DFT results

the aqueous Sn(OH)-OSnOH + HF reaction (Sn–O cleavage, SnO cluster model) (3 further explicit waters, etchant at 1 mol/L, a path on which the metal first binds the new group) was studied in B3LYP-D4/C-PCM (remark: this method missed its lab check; rough, as its top isn't a saddle; the metal has fewer neighbors than in many solids, so may react far more easily than its film; the metal may hold too few waters; ωB97M-V's barriers on metals are below measured ones; forms with a further bridge, which can be much lower, were left out), where its ΔG at 25 °C from the lower to the upper of the two points defining the ωB97M-V barrier equals 33.6 kJ/mol. Within r2SCAN+rVV10 with HSE06 band edges, the Au_Mo defect in 2H-MoTe2 (remark: such peaks were too low in GaN) is found to have a free-to-bound emission peak (radiative hole capture, initial q = -1) of 0.69 eV. Within r2SCAN, AsB (111) (F-43m, cubic) (19.3 Å slab, cut between atomic planes 2.07 Å apart, with B outermost on one side and As on the other, reconstructed in a cell of 3.38 × 5.86 Å, on the side cut with B outermost, for the outermost As atom) (remark: may depend on the slab's thickness) is found to have a q_Bader of -0.12 e and a shortest As-B interatomic distance of 2.056 Å. Within HSE06, arsenic vacancy (V_As) in the vicinity of the HfO2/GaAs(110) interface (0.9 Å into the GaAs from interface 1, the upper (110) face of GaAs against HfO2, at a site bonded to 3 Ga + 1 Hf) (remark: one site in one model; the defect moves or rebonds away from this site) is found to have a total spin magnetization in charge state -2 of 1 μB, a shortest Ga···Ga separation across the vacancy, charge state -2 of 2.59 Å and a largest Hirshfeld atomic magnetic moment, on As, in charge state -2 of 0.35 μB. The O recoil in GaInO4Zn (layered, Ga/Zn-ordered structure, axes b < a < c, bonded to 2 Ga and 2 Zn, 182-atom cell at 0 K, kicked along [0.08 1 0.03], 40° from pointing at a bonded neighbour, on a line that passes 0.6 Å from the O atom 3.2 Å ahead, one trajectory after a recoil of 17.2 eV) was studied in RPBE on r2SCAN geometries (remark: not checked against measurements), where its total formation energy of the relaxed residual defects equals 5.38 eV. Within r2SCAN, interstitial H near the interface of orthorhombic HfO2(100) on amorphous SiO2 (4.0 Å into the orthorhombic HfO2 from interface 2, bonded to 1 O at charge +1, bonded to 3 Hf at charge -1) (remark: one site in one model; a metastable level in HSE06; the H stays a proton, with its electrons on the stack's own atoms; the same calculation in HSE06 missed its lab check) is found to have a CTL (+1/0) relative to the o-HfO2 VBM of 4.39 eV and a CTL (0/-1) relative to the o-HfO2 VBM of 1.94 eV. Within PBEsol on HSE06 geometries, Si on Al's site next to a vacancy of Al in wurtzite AlN (P63mc) (charge -1, spin 1/2, about C1 symmetry, nucleus: Al with 4 N at 1.87 to 1.90 Å, 1.87 Å from the atom with the most spin, the higher in isotropic coupling's size of 2 such) is found to have an e²qQ/h of ²⁷Al of 3.92 MHz and a local spin population from Voronoi analysis of 0.000 electrons. Within r2SCAN, the recoil ejection of MoH2 from the surface of initially adsorbate-free Mo(110) slab with H added at an areal density of 28.6 nm⁻² (kick along the outward normal to the group MoH2 as a whole, which has 6 Mo-Mo and 5 Mo-H bonds to the surface and whose Mo lies 1.59 Å below the highest atom, 0.84 nm² cell at 0 K) is found to have a pre-recoil average Bader net charge of the molybdenum atoms bonded to it of 0.51 e. Within LDA, wurtzite AlN alloyed with Mg and Ge at 16.7% and 16.7% of the cation sites, respectively (stress-free, one quasi-random Al32Mg8Ge8N48 cell, uniform polarization reversal through the layered hexagonal structure) (remark: not checked against measurements) is found to have a transition-state energy for polarization switching, relative to the initial polar state of 216.8 meV per formula unit, an E_reversed − E_initial (dopants fixed in place) of -2.4 meV per formula unit and a half of the polarisation reversal 2P_s along the c-axis of 134.0 μC/cm². Within r2SCAN, C on P's site next to Si on In's site in zinc-blende InP (F-43m) (charge 0, C3v symmetry, local vibrational mode: the highest of 6 found about its light atoms, shared by the defect's Si and C) (remark: further local modes may be missing) is found to have a change in harmonic wavenumber when the defect's carbon-12 atom is replaced by carbon-13 of -20.6 cm-1 and an isotopic shift Δν in the harmonic approximation (³⁰Si relative to ²⁸Si at the Si atom of the defect) of -4.2 cm-1. The ligand transfer F* + Zn(acac)2 → acac* + ZnF(acac), which hands acac to a top Li atom (originally bonded to 5 F) on LiF(100) (1.18 nm² cell) was studied in ωB97M-V//r2SCAN+rVV10 (remark: not checked against measurements; the ligand ends on another atom), where its energy of the separated products relative to the separated reactants equals 1.52 eV. Within LAK on r2SCAN geometries, a Zn atom (bonded to 5 O; to 4 O without the defect; 2.53 Å from the defect) at interstitial H (charge +1; as a hydroxyl; nearest metals Ga at 2.2 Å, Ga at 2.4 Å, Zn at 2.5 Å, Zn at 2.7 Å and Zn at 2.9 Å) in non-crystalline Ga-Zn oxide of metal composition Ga:Zn = 1:2 (remark: such values missed their lab check; a learned potential made the glass) is found to have a ⁶⁷Zn quadrupole coupling C_Q (eQV_zz/h) of -20.3 MHz. Within RPBE//r2SCAN+rVV10, the reaction O-H* + O-AlCl2* → (O)2AlCl* + HCl (later ligand exchange; following O-H* + AlCl3 → O-AlCl2* + HCl; the grafted Al is bonded to one O and one OH of the surface) on hydroxylated hexagonal-phase La2O3 (0001) (OH coverage = 10.0 nm⁻²) (1.20 nm² cell) (remark: not checked against measurements; the initial surface has a lower form) is found to have an E_rxn to fully separated products of 1.08 eV. The reaction Si-N + H2 → Si-H + H-N of one molecule with one Si-N bond in Hf2Si2O5N2 (amorphous) (at one 1.78 Å bond picked for a low product, with the attacked Si bonded to 3 O and 1 N, and the leaving N to 3 Si at angles of 116° and 120° to the bond) was studied in PBE0-D3(BJ) on r2SCAN+rVV10 geometries (remark: the same calculation in r2SCAN+rVV10 missed its lab check on reaction energies; a learned potential made the glass; the search is unsure in glasses with a metal), where its ΔE_rxn (vs. free molecule + empty glass, negative = favourable) equals -1.36 eV. Within HSE06 on r2SCAN geometries, an O atom (bonded to 2 In and 2 Zn; 3.83 Å from the defect) at interstitial H (charge -1; as a hydroxyl; nearest metals Zn at 2.7 Å, In at 2.7 Å, Zn at 2.8 Å, Zn at 3.1 Å and Zn at 3.1 Å) in non-crystalline In-Zn oxide of metal composition In:Zn = 1:2 (remark: such values missed their lab check; a learned potential made the glass; it may ionize in a larger cell; metals trap two of the electrons, and in HSE06 such forms are almost never as stable as charge +1; includes a lasting rearrangement of the glass) is found to have an oxygen-17 quadrupolar coupling C_Q of 2.97 MHz. A Cl atom (bonded to W; Cl-W 2.29 Å) of intact adsorbed WOCl4 on clean (0001)-oriented α-Al2O3 surface (coverage 0.73 per nm²) was studied in HSE06 ΔSCF on r2SCAN+rVV10 geometries (remark: its lab check passed, but had no case like this; partly dissociated, with a bond stretched by over 18%; at best metastable, as a reacted form is lower; a bond of the surface opens; less sure, as electrons probably drifted into a level that the hole pulls down), where its BE(Cl 2p3/2) relative to E_vac of the surface prior to adsorption (single-line experimental calibration) equals 204.58 eV.